DFT results

According to DFT (r2SCAN), orthorhombic TiNi$_2$Si$_2$ (Fmmm) has a cell parameter a of 5.074 Å, a unit-cell parameter b of 5.077 Å, a unit-cell edge length c of 9.882 Å, a mass density of 5.778 g cm⁻³, an avg. NN distance r$_{NN}$ of 2.347 Å and an avg. distance from Ti to its 16 NNs of 2.916 Å.